| Compound | Case | Theory | Remark | Result |
|---|---|---|---|---|
| gaseous RhCl(NH2) | name: amidochlororhodium | r²SCAN-D4//ωB97X-D3(BJ) | not checked against measurements; a ground state's spin is unsure | vertical ionization energy 8.55 eV; adiabatic ionization energy 8.41 eV; vertical electron affinity EA_v 1.76 eV; EA_adiab 2.33 eV |
| gaseous Ti(NCO)(OMe)3 | name: (isocyanato)trimethoxotitanium | r²SCAN-D4//ωB97X-D3(BJ) | not checked against measurements | vertical ionization energy 9.20 eV; adiabatic ionization energy 9.05 eV; vertical electron affinity EA_v 0.00 eV; EA_adiab 0.64 eV; vertical photodetachment energy of the anion 1.35 eV |
| gaseous Pt(CO)2(PF3) | name: dicarbonyl(trifluorophosphine)platinum | B2GP-PLYP-D3(BJ)//ωB97X-D3(BJ) | not checked against measurements | vertical ionization energy 9.45 eV; adiabatic ionization energy 8.49 eV; vertical electron affinity EA_v 1.18 eV; EA_adiab 1.48 eV; vertical photodetachment energy of the anion 1.64 eV |
| gaseous GaHEt2 | name: diethylhydridogallium | ωB97M-V//ωB97X-D3(BJ) | - | vertical ionization energy 9.13 eV |
| gaseous Pd(allyl) | name: (allyl)palladium | B2GP-PLYP-D3(BJ)//ωB97X-D3(BJ) | not checked against measurements | vertical ionization energy 6.34 eV; adiabatic ionization energy 6.23 eV; adiabatic EA (anion rearranges during geometry optimization) 1.05 eV; VDE of the rearranged anion 1.40 eV |
| gaseous SOI2 | name: diiodooxosulfur | CCSD(T)//ωB97X-D3(BJ) | not checked against measurements | vertical ionization energy 9.59 eV; first adiabatic ionization energy (cation relaxes to a rearranged structure) 9.26 eV; vertical electron affinity EA_v 1.59 eV; EA_adiab 2.75 eV; vertical photodetachment energy of the anion 4.05 eV |
| gaseous NiBr | name: nickel monobromide | ωB97M-V//ωB97X-D3(BJ) | not checked against measurements | vertical ionization energy 9.03 eV |
| gaseous Nb(NtBu)H | name: (tert-butylimido)hydridoniobium | B2GP-PLYP-D3(BJ)//ωB97X-D3(BJ) | not checked against measurements | vertical ionization energy 6.60 eV; adiabatic ionization energy 6.46 eV; vertical electron affinity EA_v 0.54 eV |
| gaseous IrCl(CO)3 | name: tricarbonylchloroiridium | r²SCAN-D4//ωB97X-D3(BJ) | not checked against measurements | vertical ionization energy 9.18 eV; adiabatic ionization energy 9.09 eV; vertical electron affinity EA_v 1.51 eV; EA_adiab 1.83 eV; vertical photodetachment energy of the anion 1.97 eV |
| gaseous Nb(O)H2 | name: dihydridooxoniobium | B2GP-PLYP-D3(BJ)//ωB97X-D3(BJ) | not checked against measurements | vertical ionization energy 8.26 eV; vertical electron affinity EA_v 0.81 eV; EA_adiab 1.38 eV |
| gaseous ZrF4 | name: zirconium tetrafluoride | r²SCAN-D4//ωB97X-D3(BJ) | - | vertical ionization energy 13.85 eV |
| gaseous PCl2(OtBu) | name: (tert-butoxy)dichlorophosphine | r²SCAN-D4//ωB97X-D3(BJ) | not checked against measurements | vertical ionization energy 9.38 eV; adiabatic ionization energy 8.52 eV; EA_adiab 1.10 eV; vertical photodetachment energy of the anion 3.10 eV |
| gaseous Nb(NMe2) | name: (dimethylamido)niobium | B2GP-PLYP-D3(BJ)//ωB97X-D3(BJ) | not checked against measurements | vertical ionization energy 6.17 eV; adiabatic ionization energy 5.94 eV |
| gaseous AlH(NiPr2) | name: (diisopropylamido)hydridoaluminium | PBE0-D3(BJ)//ωB97X-D3(BJ) | not checked against measurements | vertical ionization energy 7.22 eV; adiabatic ionization energy 5.88 eV; vertical electron affinity EA_v 0.54 eV; EA_adiab 1.03 eV; vertical photodetachment energy of the anion 1.31 eV |
| gaseous AlH3(OH2) | name: aquatrihydridoaluminium | PBE0-D3(BJ)//ωB97X-D3(BJ) | not checked against measurements | vertical ionization energy 10.00 eV; adiabatic ionization energy 8.88 eV |
| gaseous SiBr4 | name: silicon tetrabromide | ωB97M-V//ωB97X-D3(BJ) | - | vertical ionization energy 10.78 eV; adiabatic ionization energy 10.31 eV |